Computed values

1. InAlP$_{2}$ (indium aluminum phosphide) [Cm], (010) surface plane, 6.0 Å film: MACE-MPA-0 (machine-learned potential) surface energy 0.64 J/m²
2. SnSi (tin silicide) [F$\bar{4}$3m]: DFT (PBE) energy of mixing from Si and Sn in the Fd-3m structure 150.5 meV/atom